First-principles data

InAl3P4 (P-43m), F at the P position (FP), alloy with ordered site occupancies
functional: DD-RSH-CAM
distance from the F atom to its nearest neighbour, Al (charge +2): 1.91 Å
displacement of the F atom from the lattice site (charge +2): 0.85 Å
distance from the F atom to its nearest neighbour, Al (charge 0): 1.87 Å
displacement of the F atom from the lattice site (charge 0): 1.25 Å

Si2N2O (Cmc2_1), complex of Al at the Si position and Al at the Si position (AlSi–AlSi), lowest-energy structure taken separately for each charge
functional: HSE06
remark: the supercell may bias an open shell's anisotropy; not checked against measurements
transition level above the valence band top at a hydrostatic volume change of -1.5% (+1/0): 0.025 eV
transition level above the valence band top at -2% biaxial strain in the (001) plane (+1/0): 0.125 eV
transition level above the valence band top at -1% strain under uniaxial stress along [100] (+1/0): 0.023 eV